With HSE06, we obtain for the (311) surface of Gd2CuO4 (space group Cmce) (ending in half a plane of O over 2 O and Gd2O, from the bulk band edges) an electron affinity (EA) of 3.72 eV.